First-principles data

| Crystal | Space group | Case | Functional | Remark | Result |
|---|---|---|---|---|---|
| orthorhombic GaAlAsBi | I2₁2₁2₁ | -2% (001) biaxial strain | PBE0 | - | computed Eg^dir 1.335 eV |
| cubic Mn₃ZnTe₄ | P-43m | - | PBEsol | - | formation enthalpy 0.03 eV per atom |
| monoclinic Li₄Au₃Cu₃Ge₂ | Cm | +2.4% (010) biaxial strain | PBE | - | atomic volume 17.3 Å3/atom |
| Ta4ZrN5 | P-6m2 | - | PBE | - | DOS within ~0.2 eV of EF 0.232 states/eV per atom |
| δ-TiN | - | +1.5% biaxial strain parallel to (001), zero out-of-plane strain | r²SCAN+rVV10 | without LO-TO splitting | highest optical phonon frequency at Γ 527 cm⁻¹ |
| PtSe₂ | - | two-dimensional crystal, -0.5% in-plane uniaxial strain perpendicular to the shortest lattice vector | r2SCAN | without LO-TO splitting | highest optical phonon frequency at Γ 232 cm⁻¹ |
| trigonal LiCaAlF₆ | P-31c | +0.75% (0001) biaxial strain | PBEsol | - | electron effective mass 0.58 m_e |
| layered perovskite Na₂La₂Ti₃O₁₀ | - | +1.5% (001) biaxial strain | PET-OMAD-S (machine-learned potential) | - | strain energy per atom 4.078 meV/atom; half-trace of the in-plane stress tensor (compression negative) 3.414 GPa |
| monoclinic GaB₅N₄P₂ | Cm | under 2 GPa pressure | PBE+D3(BJ) | - | cell length a 14.73 angstrom; b-axis length 2.799 angstrom; lattice parameter c 8.502 angstrom; mass density 2.927 g/cc; mean nearest-neighbor separation 1.567 angstrom; minimum first-shell distance around Ga 1.823 angstrom |
| tetragonal ordered Hf₂ZrSi₀.₅Ge₀.₅O₈ | P-4m2 | - | PET-OMat-S (machine-learned potential) | without LO-TO splitting | highest optical phonon frequency at Γ 941 cm⁻¹ |
| orthorhombic Ga₅AlP₃As₃ | Pmm2 | - | PBEsol | - | computed electronic band gap 1.22 eV |
| Na2Mn3GaO8 | C2/c | - | r2SCAN | - | magnetic moment 0.71 μ_B/atom |